Calculated properties

Formula & Space group & Case & Functional & Result \\
\hline
Sc4PtIn3 & P4/mmm & - & r²SCAN & 5p orbital population per In atom (occupied states) 2.5; EF-referenced center of mass of the occupied In 5p partial DOS -2.55 eV \\
Ga2K2Se3 & C2/m & - & r2SCAN+rVV10 & average partial charge on potassium by Bader partitioning 0.80 e; average partial charge on gallium by Bader partitioning 0.75 e; average partial charge on selenium by Bader partitioning -1.03 e \\
Co2ZnIn5 & P42/m & - & r²SCAN & electric field gradient (EFG) Vzz at cobalt nuclei 1.32 ×10²¹ V/m²; cobalt electric field gradient (EFG) asymmetry parameter 0.34; magnitude of the Co quadrupole coupling constant 13.4 MHz; Co NQR frequency ν_NQR (highest line) 2.83 MHz; electric field gradient (EFG) Vzz at zinc nuclei -10.6 ×10²¹ V/m²; zinc electric field gradient (EFG) asymmetry parameter 0.12 \\
BiPdAs2 & C2/m & - & r²SCAN & plasma energy 5.97 eV; RMS Fermi velocity 9.76 ×10⁵ m/s; bulk resistivity × electron mean free path 14.2 ×10⁻¹⁶ Ω m²; minimum plasma energy ħω_p 4.78 eV; maximum Drude plasma frequency 6.55 eV; resistivity × MFP along the best axis 12.0 ×10⁻¹⁶ Ω m² \\
LiC4PN4F2 & Pbcm & - & r2SCAN shifted to the HSE06 gap & lowest photon energy with direct absorption coefficient α_dir ≥ 1 μm⁻¹ 7.55 eV; calculated onset energy in excess of the band gap Eg 0.13 eV; lowest photon energy with direct absorption coefficient α_dir ≥ 10 μm⁻¹ 7.68 eV; direct contribution to the absorption coefficient at 589 nm 0.00 per μm; theoretical maximum power conversion efficiency of a 0.5 μm thick solar cell from direct absorption 0.0 % \\
ZnAgPdLa & R3m & - & r²SCAN & shortest Pd–Zn distance 2.63 Å; shortest Ag–Zn distance 2.74 Å; shortest La–Ag distance 3.08 Å \\
TaTi4C5 & I4/m & - & r²SCAN & 3d orbital population per Ti atom (occupied states) 2.7; 5d orbital population per Ta atom (occupied states) 3.6; 2p orbital population per C atom (occupied states) 3.4; EF-referenced center of mass of the occupied C 2p partial DOS -3.65 eV \\
RuMnCr2 & P4mm & - & r²SCAN & σ_abs/V for a small spherical nanoparticle in water at λ = 400–700 nm 7.8 μm²/μm³; σ_abs/V for a small spherical nanoparticle in water at λ = 700–1350 nm 3.5 μm²/μm³ \\
Ru5Mg4P2 & Pbam & - & r²SCAN & interband contribution to ε2 at 3 eV 12; interband contribution to ε2 at 5 eV 8.3 \\
Mn3OF5 & C2/m & - & r2SCAN+U & elastic stiffness constant C44 24.2 GPa; elastic stiffness constant C55 55.4 GPa; elastic stiffness constant C66 22.8 GPa; elastic stiffness constant C15 4.0 GPa; elastic stiffness constant C25 30.2 GPa; elastic stiffness constant C35 7.0 GPa \\
Fe2GdBaO5 & Pmma & - & r2SCAN+U shifted to the HSE06 gap & refractive index n (λ → ∞) 2.19; high-frequency relative permittivity 4.79; optical constant n at 589 nm 2.30; optical birefringence (λ → ∞) 0.046; Δn at 589 nm 0.082; lowest photon energy with direct absorption coefficient α_dir ≥ 1 μm⁻¹ 2.38 eV \\
CaYGa2 & Amm2 & - & r²SCAN & interband contribution to ε2 at 0.5 eV 34; interband contribution to ε2 at 0.75 eV 24; interband contribution to ε2 at 1 eV 23; interband contribution to ε2 at 1.25 eV 27; interband contribution to ε2 at 1.5 eV 23; interband contribution to ε2 at 2 eV 15 \\
Al5Zn12Sr2 & R-3m & - & r²SCAN & interband ε2 averaged over 800–2500 nm 63 \\
GaCo4Y & F-43m & - & r²SCAN & avg. Bader vol. (Y) 13.4 Å3; avg. Bader vol. (Co) 13.6 Å3; avg. Bader vol. (Ga) 16.2 Å3 \\
Zn7Ru9Sb8 & Fm-3m & recoil-free γ-ray resonance absorption by ruthenium-99 & r²SCAN & mean isomer shift δ with respect to metallic ruthenium -0.59 mm/s \\
Al2ZnY3 & P4/mmm & - & r²SCAN & avg. Bader vol. (Y) 17.7 Å3; avg. Bader vol. (Zn) 26.3 Å3; avg. Bader vol. (Al) 29.9 Å3 \\